Calculated properties

We ran HISS on InGa3P3As (R3m) and found that its theoretical minimum vertical band gap is 2.118 eV. We ran PBEsol on GeSiO4 (Cmmm) (at 3 GPa) and found that its theoretical minimum vertical band gap is 3.042 eV.